First-principles data

## MgNiO2 in R-3m, temperature: 300
r2SCAN+U results
relative weight of four-phonon processes in the scattering of heat-conducting phonons at room temperature (r2SCAN+U Boltzmann transport): 6.0 %
r2SCAN+U BTE phonon MFP at 50% thermal conductivity accumulation at room temperature: 46.8 nm
relative increase in r²SCAN+U κph at room temperature with isotope scattering switched off: 6.1 %

## YGe₂Si in Cmcm
r2SCAN+rVV10 results
formation energy per atom: -0.5 eV atom⁻¹

## Nb₄ScC₄N in P4/nmm
r²SCAN results
bulk elastic modulus: 288 GPa

## AlGaBeO₄ in Pnma, (1 0 0) surface plane
r²SCAN results
IP: 6.2 eV

## Au₂CaSi₂ in I4/mmm
r²SCAN results
formation energy per atom: -0.5 eV atom⁻¹

## Be₁₅ZnO₁₆ in P3m1, temperature: 300
Boltzmann equation in r2SCAN results
avg. lattice thermal conductivity (LTC) at room temperature with the r2SCAN meta-GGA: 59.0 W m-1 K-1
lattice thermal conductivity along the least conductive direction at room temperature (BTE, r2SCAN): 47.15 W m-1 K-1
κL anisotropy (max/min) at room temperature from the r²SCAN phonon BTE: 1.38
mean ratio of phonon line width to phonon frequency at room temperature (DFT-BTE, r2SCAN): 0.28 %

## Al₃In₄P₇ in I4̄m2, bands: hse06, direction: fastest, kelvin: 300, field: 100, length: 50
ensemble Monte Carlo (on r2SCAN's valleys corrected by HSE06) results
remark: with couplings borrowed from higher states
electron drift mobility in the field direction from Monte Carlo simulation: 320 cm²/Vs

## BeSiB₂O₆ in Fdd2
r²SCAN results
magnetic moment per atom: 0.0 Bohr magnetons per atom

## LaGeBO5 in P31
r2SCAN, Reuss's bound at 300 K results
bulk modulus (Reuss bound) at room temperature calculated with r²SCAN: 138.2 GPa

## SnRh₂BaO₆ in Cmcm, (0 0 1) surface plane
r²SCAN results
surface energy σ: 0.8 J/m2

## Co₄Mn₂NbTi in P4/mmm
r²SCAN results
bulk elastic modulus: 176 GPa

## AuCdCuSiTe₄ in Pc
HSE06+D3 results
theoretical band gap: 1.3 eV

## HfCo3 in R-3m
r²SCAN results
maximum atomic magnetic moment μ_max: 1.62 μB
μ_0M_s: 0.82 T
magnitude of the spin polarization at the Fermi level: 53 %
ferromagnetic stabilization energy relative to the lowest competing magnetic order: 31 meV per magnetic atom
experimental value: HfCo3 (C15, Fd-3m): saturation moment per atom 0.09 μB

## FeCo2Ni3 in Cmmm
r²SCAN results
G-modulus: 92 GPa
Young's modulus E: 242 GPa

## Be₆SiO₈ in P4̄2m
the RPA on the rivals' mixture (on r2SCAN's orbitals) results
RPA energy with respect to decomposition products: 67 meV atom⁻¹

## CdGe₇P₂ in I4̄m2
r2SCAN+rVV10 results
density: 5.02 g/cm3
energy relative to competing phases: 41 meV atom⁻¹
cohesion energy: 3.71 eV atom⁻¹
electronic DOS g(EF): 0.05 per eV per atom

## VS in P6₃/mmc
HSE06 results
theoretical minimum vertical gap between the valence and conduction bands: 2.71 eV

## InAgSiTe₄ in I4̄, temperature: 900, bands: hse06, carriers: electrons, doping: 19
r2SCAN's bands fitted to HSE06's (with spin-orbit coupling) results
electronic band gap used (HSE06 hybrid functional, spin-orbit effects included): 1.63 eV

## GaInO₃ in R3̄, carriers: electrons
PBEsol, with HSE06's band energies results
mobility of electrons along the most favourable axis, calculated with full matrix elements: 470 cm²/Vs
μe ⊥ c (tetragonal, trigonal or hexagonal): 470 cm²/Vs
c-axis electron mobility (tetragonal, trigonal or hexagonal): 410 cm²/Vs
electron mobility weighted by the density-of-states effective mass to the power 3/2: 49 cm²/Vs
electron momentum relaxation time: 60 fs
thermopower magnitude at an electron density of 10¹⁸ cm⁻³ from the same model: 250 μV/K

## Y₂Ba₃O₆ in I4/mmm
r²SCAN results
low-frequency dielectric constant: 47

## Si₃BC₃P in R3m
HSE06 results
p-type Fermi surface complexity factor calculated with the HSE06 hybrid functional: 2.5
minimum effective mass of holes over all directions at the HSE06 level: 0.47 m_0
largest principal hole effective mass (HSE06): 13.86 m_0
smallest HSE06 direct gap between the top two valence bands near the band edge: 0.03 eV
assured hole complexity factor calculated with the HSE06 hybrid functional: 2.5
assured DOS mass md* for holes from HSE06: 1.29 m_0

## NiCoTaHfSi₂ in R3m
HSE06 results
theoretical minimum vertical gap between the valence and conduction bands: 1.66 eV

## Tl₂Sb₂O₉P₂ in P1̄
r²SCAN results
G-modulus: 6 GPa
Young's modulus E: 15 GPa

## MoBa₂O₅ in I4cm
r²SCAN results
G-modulus: 23 GPa
Young's modulus E: 60 GPa